α-Al2O3, C(O)-N(O) associate, charge 0, spin 1/2, about C1 symmetry, nucleus: Al with 5 O at 1.84 to 2.01 Å and 1 N at 1.92 Å, 2.81 Å from the atom with the most spin
functional: DD-PBE0 on HSE06 geometries
remark: the sign means little, as η is near 1
quadrupole coupling eQVzz/h of ²⁷Al: 4.60 MHz

AlN, point defect Si(Al), charge 0, spin 1/2, about Cs symmetry, nucleus: Al with 4 N at 1.87 to 1.90 Å, 3.13 Å from the atom with the most spin, mean of 2 alike
functional: HSE
remark: this charge is never the stable one
quadrupole coupling eQVzz/h of ²⁷Al: -2.35 MHz
field-gradient asymmetry η: 0.65
net spin on the atom (in its Voronoi cell): 0.013 electrons
net s spin on the atom (in its PAW sphere): 0.003 electrons
net p spin on the atom (in its PAW sphere): 0.003 electrons
net d spin on the atom (in its PAW sphere): 0.002 electrons